Computed values

Hf2NbVN4 [C2/m] (+1.6% uniaxial strain along [010], other dimensions held) was studied in DFT-PBEsol, where its nearest-neighbor distance averaged over all atoms equals 2.167 Å, its shortest center-to-vertex distance in the N coordination polyhedron equals 2.156 Å and its longest N–neighbour distance in the first coordination sphere equals 2.245 Å.

Mo3 Nb1 S8 [Pmm2, No. 25] (+2.4% biaxial strain in the (010) plane) was studied in r²SCAN+D3(BJ), where its average DOS within approximately ±0.4 eV of the Fermi level equals 0.214 states/eV per atom, its E(ε) − E(0) equals 16.66 meV atom⁻¹ and its avg. in-plane stress (+ = tension) equals 6.154 GPa.

Within DFT (LDA), Ba1 Hf2 O6 Pb1 [P4/mmm, No. 123] is found to have a lowest optical-branch frequency at the BZ center (negative for an imaginary mode) of -80.88 1/cm.

Co5Ag6Cu [P3m1] was studied in MACE-MPA-0 (machine-learned potential), where its elastic stiffness c44 equals 28.08 GPa, its ν_VRH equals 0.342, its longitudinal wave speed cL in a polycrystal equals 4.232 km s⁻¹, its aggregate shear-wave velocity VS equals 2.072 km s⁻¹ and its θD^el equals 282.1 K.

Within DFT (LDA), As4 S4 Se1 Te1 [Imm2, No. 44] (remark: doubtful: it relaxed to a cell whose proportions differ from the given one's by over 8%) is found to have an average volume per atom of 23.5 A^3/atom.

Within PET-MAD-S 1.6 (machine-learned potential), Al1 In1 Li2 Se4 [I-4, No. 82] is found to have a lowest optical-branch frequency at the BZ center (negative for an imaginary mode) of 73.85 1/cm.

Within PET-MAD-S 1.6+D3(BJ) (machine-learned potential), S1 Se1 W1 [P-3m1, No. 164] is found to have an average volume per atom of 19.3 A^3/atom.

Within DFT-PBE, ordered MoSe0.75Te1.25 [Pm, No. 6] is found to have a calculated direct gap Eg,dir of 0.859 eV.

Within PBE+U, SrTlV2F11 [I4/m] is found to have a formation energy of -2.99 eV/atom.

Ba2 Bi1 Cu2 La1 O7 [Pmm2, No. 25] was studied in DFT-PBEsol, where its volumetric mass density equals 7.412 g/cm³, its nearest-neighbor distance averaged over all atoms equals 2.201 Å, its length of lattice vector a equals 3.863 Å, its lattice parameter c equals 3.904 Å and its avg. NN distance at the Bi site (4 neighbors) equals 2.260 Å.

B1 calcium monosulfide was studied in GW (G₀W₀@PBE), where its calculated direct gap Eg,dir equals 5.061 eV. In the lab, it shows a smallest direct gap of 5.34 eV (NaCl type, single crystal, 2 K, direct gap at X point).

FeB-type hafnium monosilicide was studied in SCAN, where its average DOS within approximately ±0.4 eV of the Fermi level equals 0.240 states/eV per atom.

Within DFT (LDA), C2 Ge1 Pb2 [R3m, No. 160] is found to have an average volume per atom of 18.2 A^3/atom.

Within GW (G₀W₀@PBE), rock-salt silver monochloride is found to have a calculated electronic band gap of 2.30 eV. As measured, it has a band gap of 3.2 eV (rock-salt, 300 K, indirect).

Within DFT-PBE, Al1 I3 P3 Pt4 Tl1 [P3m1, No. 156] (remark: doubtful: it relaxed to a cell whose proportions differ from the given one's by over 8%) is found to have an average volume per atom of 24.0 A^3/atom.

Within DFT-PBE, Sr2Rh3Ni6 [R-3c] is found to have a magnetization M of 0.32 μB/atom.

Within vdW-DF2, Al1 In2 Sb3 [P3m1, No. 156] is found to have an arithmetic mean of the Voigt and Reuss shear moduli of 17.44 GPa, an E_Hill of 43.88 GPa, an elastic stiffness c11 of 56.16 GPa, an elastic stiffness c12 of 18.82 GPa, an elastic stiffness c13 of 15.19 GPa and an elastic stiffness c33 of 61.09 GPa.

Within HSEsol, Cd1 Mn1 Te2 [P-3m1, No. 164] is found to have a magnetization M of 1.25 μB/atom.

ordered LiCl0.5I0.5 [R-3m, No. 166] (-3.6% biaxial strain in the (10-10) plane) was studied in PET-MAD-S 1.6 (machine-learned potential), where its E(ε) − E(0) equals 8.630 meV atom⁻¹ and its avg. in-plane stress (+ = tension) equals -1.822 GPa.

Within revPBE, 2H-copper indium oxide is found to have a calculated electronic band gap of 0.34 eV.

Ir2 Ni1 Pt1 Si4 [Pm, No. 6] (+2.4% uniaxial strain along [100], other dimensions held) was studied in LAK, where its average DOS within approximately ±0.2 eV of the Fermi level equals 0.253 states/eV per atom, its E(ε) − E(0) equals 9.099 meV atom⁻¹ and its uniaxial stress (+ tensile, − compressive) equals 8.108 GPa.

As2 B1 In1 [P3m1, No. 156] was studied in DFT-PBEsol, where its formation energy equals 0.28 eV/atom.

In2 S3 Sb2 Se3 [R3m, No. 160] (at 1 GPa) was studied in PBE+D3(BJ), where its calculated electronic band gap equals 0.72 eV.

Within DFT-PBEsol, ordered Ge0.375Si0.625 [P3m1, No. 156] (+2.25% shear strain between [1-100] and [0001]) is found to have a nearest-neighbor distance averaged over all atoms of 2.381 Å, a shortest center-to-vertex distance in the Si coordination polyhedron of 2.368 Å and a longest Si–neighbour distance in the first coordination sphere of 2.421 Å.